Computed values

Formula & System & Method & Remark & log₁₀ of the equilibrium fractional surface coverage of the undissociated molecule at 250 °C, reactions excluded \\
\hline
hydroxylated m-HfO$_2$($\bar{1}$11) (2.3 terminal OH/nm², 2.3 bridging OH/nm²) & Mo(CO)6 adsorbed, 1.31 nm² cell, gas at 10 Pa & transition-state theory on optB88-vdW//r2SCAN+rVV10 & not checked against measurements & -6.1 \\